Computed values

r2SCAN meta-GGA gives phosphorus segregated at the Mo(110)∥TiN(001) coincidence interface (most stable site, one solute atom per 0.84 nm², matched at 12:10 surface cells, rotated by 26.2°, TiN strained by -1.9% and -4.1%) (remark: an idealized interface, with no sites tried inside the TiN) a shortest P-Mo distance from the solute of 2.39 Å, a shortest P-Ti distance from the solute of 2.52 Å, a QTAIM charge of the P solute of -1.39 e and a site volume of the P solute from Voronoi tessellation of 12.2 Å³.